W₂ZrHfN₄O₄ (space group Cm, no. 8) | BLYP (remark: doubtful: it includes the strain energy of another functional's geometry) | ΔH_mix relative to ZrWN₂O₂ (C2/m) and HfWN₂O₂ (C2/m) 0.355 meV atom⁻¹